Q: What does HISS give for triclinic NaCaNi4In4 in P-1?
A: The computed band gap is 0.00 eV.

Q: What does r²SCAN+SOC give for a neutral Hf-on-V antisite in Hf2Ti2VN5 in R-3m (40-atom cell, from the pure elements) (remark: doubtful: it includes the strain energy of another functional's geometry)?
A: The formation energy is -1.65 eV.

Task: estimate the r2SCAN result for cubic TiW7 in Im-3m.
Answer: density of states within about 0.4 eV of the Fermi level 0.430 states/eV per atom

Task: estimate the HSE06 result for a (110)-oriented surface of monoclinic MoAs2 (molybdenum diarsenide) in C2/m (12.1 Å film) (remark: doubtful: it includes the strain energy of another functional's geometry).
Answer: surface energy 1.26 J/m2

Task: estimate the HSE06 result for Pb substituting for Sn (Pb_Sn) in tetragonal AgSn2 in I4/mmm (1 in 18).
Answer: substitution energy -0.09 eV

Q: What does r²SCAN+D3(BJ)-ATM give for a neutral vacant Al site (Va_Al) in orthorhombic Cu2InAlO4 in Pmma (32-atom cell, from the pure elements) (remark: doubtful: it includes the strain energy of another functional's geometry)?
A: The formation energy is 9.87 eV.

Task: estimate the HSE06 result for the (11-20) surface of LiAuC2 in P-6m2 (13.1 Å film).
Answer: mean distance to the nearest neighbour 1.676 Å, distance between the film's outermost nuclei 11.70 Å and shortest distance between two atoms 1.234 Å

Task: estimate the HSE06 result for triclinic La2ScFeO6 in P-1 (remark: not the ground state).
Answer: computed widest gap near the Fermi level 3.374 eV, computed gap between filled and empty levels 3.374 eV and largest spin moment on one atom 4.170 μB

Task: estimate the PBEsol result for tetragonal RhCu3 in I4/mmm.
Answer: volume 12.0 Å³/atom

Task: estimate the r2SCAN result for the (11-20) surface of SrAuP in P-6m2 (6.4 Å film).
Answer: density of states within about 0.2 eV of the Fermi level 0.124 states/eV per atom

Task: estimate the PBEsol result for a (10-10) film of ScZr2N3 (about 11 Å thick ({211} on the underlying cubic axes), with P for the outermost N).
Answer: density of states within about 0.2 eV of the Fermi level 0.420 states/eV per atom

Q: What does r²SCAN+D3(BJ) give for I substituting for Te (I_Te) in hexagonal HfZrCTe in P63mc (1 in 8)?
A: The density of states within about 0.4 eV of the Fermi level is 0.278 states/eV per atom.

Q: What does r2SCAN give for a neutral vacant Ir site (Va_Ir) (site 3 of 4) in tetragonal V2Ir9Cu in P4/mmm (48-atom cell, from the pure elements)?
A: The formation energy is 2.68 eV.

Task: estimate the PBEsol result for monoclinic La2ZnO4 in C2/m.
Answer: formation energy -2.86 eV/atom

Q: What does r2SCAN give for the (010) surface of WMo2Ge6 in Fmmm (8.2 Å film)?
A: The mean distance to the nearest neighbour is 2.648 Å, the distance between the film's outermost nuclei is 6.771 Å and the shortest distance between two atoms is 2.628 Å.

Task: estimate the SOGGA result for the (010) surface of In5Se in Cm (7.7 Å film) (remark: doubtful: the cells may differ in a second way, such as a distortion that only some of them made, so their differences needn't come from the stated change).
Answer: work function 4.03 eV

Task: estimate the r²SCAN+SOC result for a neutral Zr-on-vanadium antisite defect (Zr_V) in cubic HfZrV4 in F-43m (24-atom cell, from the pure elements) (remark: doubtful: it includes the strain energy of another functional's geometry).
Answer: formation energy 0.55 eV

Task: estimate the LDA result for the (100) surface of LaAg3Al in I4mm (4.3 Å film).
Answer: work function 4.04 eV

Task: estimate the PET-OMAD-S (machine-learned potential) result for monoclinic Sc6As2Se3S in C2.
Answer: formation energy -1.70 eV/atom

Task: estimate the r2SCAN result for orthorhombic NbWMoCo5 in Amm2.
Answer: density of states within about 0.4 eV of the Fermi level 0.879 states/eV per atom, spin polarisation near the Fermi level -8.35 % and largest spin moment on one atom 1.406 μB

Q: What does PBEsol give for a neutral vacant Pd site (Va_Pd) in tetragonal Ca2Pt3PdAl4 in P-4m2 (40-atom cell, from the pure elements)?
A: The formation energy is 1.20 eV.

Q: What does LDA give for a neutral vanadium-on-Ti antisite defect in cubic TiV3 in Fm-3m (32-atom cell, V-rich) (remark: doubtful: it includes the strain energy of another functional's geometry)?
A: The formation energy is 0.24 eV.

Q: What does HSE06 give for rhombohedral Ba2AgO2F in R-3m?
A: The computed band gap is 4.08 eV.

Q: What does HSE06 give for P substituting for Cu (P_Cu) in cubic Cu2O (red copper oxide) in Pn-3m (1 in 32)?
A: The net spin moment of the cell is 2 μB and the largest spin moment on one atom is 0.467 μB.